Computed values

| Crystal | Symmetry | System | Theory | Remark | Np↑ − Np↓ in the atom's PAW sphere [electrons] |
|---|---|---|---|---|---|
| low quartz (silicon(IV) oxide) | - | P_Si-Oᵢ, charge 0, spin 1/2, about C2 symmetry, nucleus: O with 1 Si at 1.61 Å and 1 P at 1.65 Å, 2.14 Å from the atom with the most spin, mean of 2 alike | hybrid DFT (HSE06) | - | 0.102 |
| monoclinic indium gallium zinc oxide | P2/m | point defect Hg_Ga, Ga and Zn ordered in rows, charge 0, spin 1/2, about Cs symmetry, nucleus: O with 1 Ga at 1.85 Å, 2 Zn at 1.95 to 2.18 Å and 1 Hg at 2.21 Å, 2.88 Å from the atom with the most spin, mean of 2 alike | hybrid DFT (HSE06) | - | 0.090 |
| C-type yttrium sesquioxide | - | V_O-V_O, charge -1, spin 1/2, about C2 symmetry, nucleus: O with 4 Y at 2.24 to 2.29 Å, 4.29 Å from the atom with the most spin, mean of 2 alike | hybrid DFT (HSE06) | - | 0.006 |
| monoclinic ordered Hf₀.₅Zr₀.₅O₂ | Pc | point defect La_Hf, polar orthorhombic phase, Hf and Zr in alternate (001) planes, charge +1, spin 1, about C1 symmetry, nucleus: O with 1 Hf at 2.01 Å, 1 Zr at 2.15 Å, 1 O at 2.31 Å and 1 La at 2.49 Å, 2.31 Å from the atom with the most spin | hybrid DFT (HSE06) | a lower, rearranged state exists; the defect's images may have set the spin's place | 0.295 |
| β-gallium sesquioxide | C2/m | N_O-V_O, charge 0, spin 1/2, on the O site with 3 Ga at a mean 1.91 Å and the O site with 4 Ga at a mean 2.01 Å, about Cs symmetry, nucleus: O with 3 Ga at 1.84 to 1.95 Å, 1.85 Å from the atom with the most spin, mean of 2 alike | hybrid DFT (HSE06) | this charge is never the stable one | 0.048 |
| β-trisilicon tetranitride | - | Ti_Si-V_N, charge -3, spin 1, on the N site with 3 Si at a mean 1.74 Å, about Cs symmetry, nucleus: N with 3 Si at 1.71 to 1.83 Å, 3.76 Å from the atom with the most spin, mean of 2 alike | hybrid DFT (HSE06) | the ground state is unsure | 0.006 |
| monoclinic ZrO2 | P21/c | Cu on Zr's site, charge 0, spin 1/2, about C1 symmetry, nucleus: O with 3 Zr at 2.08 to 2.18 Å and 1 O at 2.38 Å, 2.38 Å from the atom with the most spin | hybrid DFT (HSE06) | - | 0.146 |
| rutile (titanium(IV) oxide) | - | point defect Cu_Ti, charge +2, spin 5/2, about C1 symmetry, nucleus: O with 3 Ti at 1.91 to 2.00 Å, 3.51 Å from the atom with the most spin, mean of 2 alike | hybrid DFT (HSE06) | a lower, rearranged state exists | 0.025 |
| wurtzite aluminium nitride | P6₃mc | point defect B_Al, charge +1, spin 1/2, about Cs symmetry, nucleus: N with 1 B at 1.53 Å and 3 Al at 1.96 to 1.98 Å, 3.21 Å from the atom with the most spin, mean of 2 alike | hybrid DFT (HSE06) | - | 0.011 |
| baddeleyite-type hafnium(IV) oxide | - | point defect Mn_Hf, charge +1, spin 2, about C1 symmetry, nucleus: O with 1 Mn at 2.07 Å and 3 Hf at 2.20 to 2.54 Å, 2.07 Å from the atom with the most spin | hybrid DFT (HSE06) | the ground state is unsure | 0.058 |
| wurtzite zinc monoxide | - | point defect As_O, charge +1, spin 1, about C1 symmetry, nucleus: O with 4 Zn at 1.94 to 1.99 Å, 3.3 Å from the atom with the most spin | hybrid DFT (HSE06) | - | 0.052 |
| alpha-Al2O3 | R-3c | C on O's site, charge +3, spin 1/2, about C1 symmetry, nucleus: O with 1 C at 1.41 Å and 3 Al at 1.89 to 2.19 Å, 1.41 Å from the atom with the most spin | hybrid DFT (HSE06) | - | 0.054 |